Calculated properties

Task: estimate the DFT (LDA) result for HfZr3O8 (P-4m2).
Answer: calculated band gap 4.04 eV

Q: What does DFT-PBEsol give for Sc5Tl3 (P4/mmm, no. 123)?
A: The formation energy is -0.30 eV/atom.

Task: estimate the PET-OMAD-S (machine-learned potential) result for BeHgSiSe4 (I-4, no. 82).
Answer: lowest optical phonon at the zone centre (negative if imaginary) 52.53 cm⁻¹

Task: estimate the DFT (r2SCAN) result for Lu3IrO (R-3c, no. 167).
Answer: density of states within about 0.2 eV of the Fermi level 0.826 states/eV per atom